{"compound": "La8Mg4Ga2Ge2O23", "space_group": "P1", "method": "r2SCAN+U", "B0 [GPa]": 145}
{"compound": "Cs2KGaSb2", "space_group": "Ibam", "method": "r2SCAN+rVV10", "total magnetic moment per atom [Bohr magnetons per atom]": 0.00}
{"compound": "ZnBeO2", "space_group": "P41212", "system": "Au_i", "method": "r2SCAN, against HSE06's band edges", "deepest defect transition level, from the nearer of the VBM and CBM [eV]": 1.37}
{"compound": "Gd3Si2O6Cl5", "space_group": "C2/m", "method": "r²SCAN", "modulus of rigidity (G) [GPa]": 29, "elastic modulus (E) [GPa]": 73}
{"compound": "MoS3", "space_group": "P21/m", "system": "(20-1) slab", "method": "r2SCAN+rVV10", "WF [eV]": 4.67}
{"compound": "TiCoNi13Zn8GaAl6", "space_group": "Amm2", "method": "r²SCAN", "average volume per atom [Å³ per atom]": 11.9}
{"compound": "KB5C", "space_group": "P4mm", "method": "DD-r2SCANH", "difference between the lowest direct and fundamental band gaps (E_dir − Eg) in DD-r2SCANH [eV]": 0.09}
{"compound": "Be12Hf13Te12", "space_group": "Pmmn", "method": "r2SCAN+rVV10", "ΔEf [eV atom⁻¹]": -0.60}
{"compound": "MoTe2O7", "space_group": "Pmn21", "system": "Co_i", "method": "r2SCAN+rVV10, against HSE06's band edges", "deepest defect transition level, from the nearer of the VBM and CBM [eV]": 1.54}
{"compound": "Ba6Bi2Mg2Te5", "space_group": "R-3m", "method": "r2SCAN+rVV10", "ΔEf [eV atom⁻¹]": -1.67}
{"compound": "Zn16SnSi15N32", "space_group": "P1", "system": "start: r²SCAN, carriers: electrons", "method": "G0W0@r2SCAN", "smallest principal electron effective mass (G₀W₀) [m_e]": 0.31, "largest principal electron effective mass (G₀W₀) [m_e]": 0.35, "conduction-band density of states mass from G₀W₀ [m_e]": 0.32, "assured DOS mass md* for electrons from G₀W₀ [m_e]": 0.32, "electron complexity factor (G0W0)": 1, "assured electron Fermi-surface complexity factor Nv*K* at the G₀W₀ level": 1}
{"compound": "Fe2AlGeSi", "space_group": "Pmma", "method": "r²SCAN", "ΔEf [eV atom⁻¹]": -0.14}
{"compound": "Ti2Be2C3", "space_group": "R-3m", "system": "(01-18) slab", "method": "r²SCAN", "specific surface energy [J/m²]": 1.98}
{"compound": "Gd3RuO7", "space_group": "Cmcm", "method": "r2SCAN+rVV10", "crystal density [g cm⁻³]": 8.01, "signed distance to the hull of all other phases (positive above) [meV/atom]": -14, "E_coh [eV atom⁻¹]": 6.61}
{"compound": "AsI3", "space_group": "R-3", "method": "r2SCAN+rVV10", "B0 [GPa]": 9}
{"compound": "TlNi2GeO3(AsO4)", "space_group": "R-3", "method": "r2SCAN+U+rVV10", "signed distance to the hull of all other phases (positive above) [meV/atom]": 21}
{"compound": "CaV2O6", "space_group": "C2/m", "method": "HSE", "theoretical direct band gap [eV]": 4.44}
{"compound": "Na4Pt5H2", "space_group": "P4/mnc", "method": "r2SCAN+rVV10", "total magnetic moment per atom [Bohr magnetons per atom]": 0.00}
{"compound": "ScNiAs", "space_group": "Pnma", "system": "(210) surface", "method": "RPBE", "adsorption energy of atomic nitrogen at the GGA-RPBE level [eV]": 0.45}
{"compound": "ScAlN2", "space_group": "R-3m", "method": "r²SCAN", "modulus of rigidity (G) [GPa]": 164, "elastic modulus (E) [GPa]": 401}
{"compound": "Zr2GeSeS4", "space_group": "P21/m", "method": "r²SCAN", "average volume per atom [Å³ per atom]": 25.6}
{"compound": "Ti3MoSiB7", "space_group": "Cmcm", "method": "r²SCAN", "average volume per atom [Å³ per atom]": 9.1}
{"compound": "Cu7Se4", "space_group": "I41/amd", "method": "r²SCAN", "ΔEf [eV atom⁻¹]": -0.14}
{"compound": "ThP2O7", "space_group": "P-1", "method": "HSEsol", "ΔEf [eV atom⁻¹]": -2.98}